{"formula": "Ta5Cr2", "sg": "R-3m", "case": "+1.5% equibiaxial strain in (0001)", "xc": "TPSS", "computed band gap [eV]": 0.00}